First-principles data

Compound	Case	Theory	Remark	Local s spin magnetization inside the PAW sphere [electrons]	p-orbital spin population in the atom's PAW sphere [electrons]	d-projected spin population within the atomic PAW sphere [electrons]
amorphous Ga-Zn oxide (Ga:Zn = 2:1)	Zn atom (neighbours O at 2.01, 2.02 and 2.26 Å; H at 1.66 Å; nearest metal Ga at 2.85 Å; 1.66 Å from the defect) at an O vacancy holding one H (charge 0; as H on metal; the missing O was bonded to 2 Ga and 2 Zn; nearest metals Zn at 1.9 Å, Ga at 2.0 Å, Zn at 2.4 Å, Ga at 2.4 Å and Zn at 3.4 Å)	LAK on r2SCAN geometries	a learned potential made the glass; it may ionize in a larger cell; this form is never the stable one in HSE06	0.006	0.017	0.014
amorphous InGaZnO4 with a low mass density of 5.24 g cm⁻³	In atom (neighbours O at 2.05, 2.06, 2.06 and 2.11 Å; nearest metal Zn at 3.15 Å; 3.94 Å from the defect) at an O vacancy with one H 2.5 Å away (charge 0; as H on metal; the missing O was bonded to 1 In, 1 Ga and 1 Zn; the metals nearest to the vacant site are In at 2.0 Å, Zn at 2.2 Å, In at 2.6 Å, Ga at 3.1 Å and Zn at 3.1 Å)	HSE06 on r2SCAN geometries	a learned potential made the glass; this form is never the stable one in HSE06	0.001	0.000	0.000